{"formula": "AuSr2Sb", "sg": "Amm2", "xc": "vdW-DF3-opt2", "Debye temperature from elastic constants [K]": 175.9}